Calculated properties

formula	symmetry	functional	remark	maximum zone-center phonon frequency (no LO-TO splitting) [cm^-1]
W3MoGe2Si6	C2/m	PET-OMat-S (machine-learned potential)	without LO-TO splitting	407